Task: estimate the r2SCAN result for In₄GaP₃Sb₂ (space group R3m, No. 160) (at 2 GPa).
Answer: theoretical Eg 0.0 eV